{"compound": "amorphous InGaZnO4 of low density (5.24 g/cm³)", "system": "O atom (bonded to 2 In and 2 Zn; 3.02 Å from the defect) at an O vacancy holding one H (charge +1; as H on metal; the missing O was bonded to 2 In and 1 Zn; nearest metals In at 2.0 Å, In at 2.1 Å, Zn at 2.2 Å, Zn at 3.1 Å and Ga at 3.2 Å)", "method": "r2SCAN meta-GGA", "remark": "such values missed their lab check; a learned potential made the glass; the sign means little, as η is near 1", "¹⁷O QCC (C_Q) [MHz]": -3.98, "asymmetry η_Q of the quadrupole coupling tensor": 0.91}